compound, symmetry, case, theory, volume [Å³/atom]
ordered Cd₂Sn₀.₅Si₀.₅O₄, P2/m, pressurized to 4.5 GPa, r2SCAN meta-GGA, 12
Ge6Se5Te, C2/m, -, DFT (PBEsol), 22
AgRu₄MoNb₂, P4/mmm, "biaxial ε∥ = -3%, (001) plane", r2SCAN meta-GGA, 15
Al₅NiCo₂, R-3m, pressurized to 1.5 GPa, MACE-MPA-0 (machine-learned potential), 14